Simulation summary

With HSE06, we obtain for P on Si's site with added H near the interface of pseudomorphic Si0.5Ge0.5 on Si(001) (3.4 Å into the Si from interface 1) (remark: one site in one model; this method missed its lab check) an isotropic P-31 HFC of the atom with the most spin, q = +1 of 379.6 MHz.